First-principles data

CoAl (Pm-3m), self-supporting film (orientation (110), thickness 1.2 nm), 6 atomic layers by PBEsol -> relaxed interlayer distance between layers 1 and 2 from the top 2.011 Å, relaxed interlayer distance between layers 2 and 3 from the top 1.990 Å, relaxed interlayer distance between layers 3 and 4 from the top 1.996 Å
Ir (Fm-3m), free-standing 0.68 nm thick (110) film, 5 atomic layers, with 9.5 H atoms/nm² adsorbed in an ordered layer on the top face by r2SCAN (remark: magnetic here, unlike the bulk, perhaps spuriously) -> relaxed interlayer distance between layers 1 and 2 from the top 1.274 Å, relaxed interlayer distance between layers 2 and 3 from the top 1.390 Å, relaxed interlayer distance between layers 3 and 4 from the top 1.450 Å
Co (P6₃/mmc), self-supporting film (orientation (0001), thickness 0.99 nm), 5 atomic layers by PBEsol -> relaxed interlayer distance between layers 1 and 2 from the top 1.926 Å, relaxed interlayer distance between layers 2 and 3 from the top 1.994 Å, relaxed interlayer distance between layers 3 and 4 from the top 1.994 Å
MoSi2 (I4/mmm), free-standing 1.17 nm thick (001) film, 9 atomic layers, both faces Si-terminated and cut 1.29 Å above the next Mo layer, with 9.7 F atoms/nm² adsorbed in an ordered layer on the top face by r2SCAN -> relaxed interlayer distance between layers 1 and 2 from the top 1.295 Å, relaxed interlayer distance between layers 2 and 3 from the top 1.269 Å, relaxed interlayer distance between layers 3 and 4 from the top 1.316 Å
RuAl (Pm-3m), self-supporting film (orientation (111), thickness 1.12 nm), 13 atomic layers, both faces Al-terminated by r2SCAN -> relaxed interlayer distance between layers 1 and 2 from the top 0.671 Å, relaxed interlayer distance between layers 2 and 3 from the top 0.919 Å, relaxed interlayer distance between layers 3 and 4 from the top 0.861 Å
NiSi (Pnma), self-supporting film (orientation (100), thickness 0.77 nm), 12 atomic layers, both faces Si-terminated and cut 0.87 Å above the next Ni layer, with 5.4 O atoms/nm² adsorbed in an ordered layer on the top face by r2SCAN -> relaxed interlayer distance between layers 1 and 2 from the top 0.945 Å, relaxed interlayer distance between layers 2 and 3 from the top 0.109 Å, relaxed interlayer distance between layers 3 and 4 from the top 0.857 Å
TiSi₂ (Fddd), self-supporting film (orientation (001), thickness 0.85 nm), with a the shortest axis and c the longest, 4 atomic layers by r2SCAN -> relaxed interlayer distance between layers 1 and 2 from the top 2.113 Å, relaxed interlayer distance between layers 2 and 3 from the top 2.161 Å, relaxed interlayer distance between layers 3 and 4 from the top 2.113 Å
NiAl (Pm-3m), self-supporting film (orientation (110), thickness 0.4 nm), 2 atomic layers by r2SCAN -> relaxed interlayer distance between layers 1 and 2 from the top 1.990 Å
Rh (Fm-3m), self-supporting film (orientation (111), thickness 1.76 nm), 8 atomic layers, with 8 H atoms/nm² adsorbed in an ordered layer on the top face by r2SCAN (remark: magnetic here, unlike the bulk, perhaps spuriously) -> relaxed interlayer distance between layers 1 and 2 from the top 2.185 Å, relaxed interlayer distance between layers 2 and 3 from the top 2.183 Å, relaxed interlayer distance between layers 3 and 4 from the top 2.200 Å
Au (Fm-3m), self-supporting film (orientation (111), thickness 4.05 nm), 17 atomic layers by r2SCAN -> relaxed interlayer distance between layers 1 and 2 from the top 2.410 Å, relaxed interlayer distance between layers 2 and 3 from the top 2.363 Å, relaxed interlayer distance between layers 3 and 4 from the top 2.363 Å
RhAl (Pm-3m), free-standing 1.05 nm thick (110) film, 5 atomic layers, with 8 Cl atoms/nm² adsorbed in an ordered layer on the top face by r2SCAN -> relaxed interlayer distance between layers 1 and 2 from the top 2.130 Å, relaxed interlayer distance between layers 2 and 3 from the top 2.090 Å, relaxed interlayer distance between layers 3 and 4 from the top 2.101 Å
Mo (Im-3m), free-standing 2.28 nm thick (111) film, 25 atomic layers by r2SCAN -> relaxed interlayer distance between layers 1 and 2 from the top 0.719 Å, relaxed interlayer distance between layers 2 and 3 from the top 0.713 Å, relaxed interlayer distance between layers 3 and 4 from the top 1.022 Å
Mo₂N (I4₁/amd), self-supporting film (orientation (001), thickness 0.79 nm), 12 atomic layers by r2SCAN -> signed vertical separation of layers 1 and 2 from the top after relaxation (negative: layers swapped) -0.303 Å, relaxed interlayer distance between layers 2 and 3 from the top 0.391 Å, relaxed interlayer distance between layers 3 and 4 from the top 1.620 Å
Cu (Fm-3m), self-supporting film (orientation (100), thickness 5.01 nm), 28 atomic layers by r2SCAN -> relaxed interlayer distance between layers 1 and 2 from the top 1.741 Å, relaxed interlayer distance between layers 2 and 3 from the top 1.800 Å, relaxed interlayer distance between layers 3 and 4 from the top 1.794 Å
CoSi₂ (Fm-3m), self-supporting film (orientation (100), thickness 1.24 nm), 9 atomic layers, both faces Si-terminated, with 7.1 F atoms/nm² adsorbed in an ordered layer on the top face by r2SCAN -> relaxed interlayer distance between layers 1 and 2 from the top 1.230 Å, relaxed interlayer distance between layers 2 and 3 from the top 1.385 Å, relaxed interlayer distance between layers 3 and 4 from the top 1.317 Å